gamma-Nb4N3 (I4/mmm): calculated and measured properties

Lattice constant a
- calculated, GGA-PBEsol: 4.359 Å
- calculated, LDA: 4.321 Å
- calculated, GGA-PBE: 4.4 Å
- calculated, r²SCAN: 4.395 Å
- measured: 4.386 Å (γ)
- measured: 4.382 Å (tetragonal ordered)

Lattice constant c
- calculated, r²SCAN: 8.615 Å
- calculated, LDA: 8.51 Å
- calculated, GGA-PBE: 8.651 Å
- calculated, GGA-PBEsol: 8.577 Å
- measured: 8.683 Å (γ)